Crystal	Symmetry	Functional	Result
Ce2PbAt2	#164	r²SCAN+rVV10	VB1–VB2 splitting in the spin channel of the VBM 0.00 eV
K2LiV5O14·5H2O	#2	r²SCAN shifted to the HSE06 gap	index of refraction at 7° to the a-axis for a wavelength of 589 nm 2.03; n (λ = 589 nm, E at 48° to c) 2.04; n (λ = 589 nm, E at 35° to b) 2.08
Sc-Hf-Zn compound ScHf2Zn3	#123	r2SCAN	elastic constant C11 139 GPa; elastic constant C12 92.7 GPa; elastic constant C13 94.3 GPa; elastic constant C33 138 GPa; elastic constant C44 83.9 GPa; elastic constant C66 82.6 GPa
YCr2C2 (yttrium chromium carbide)	#70	r2SCAN	interband part of Im ε(ω) at a photon energy of 3 eV 11; interband part of Im ε(ω) at a photon energy of 5 eV 11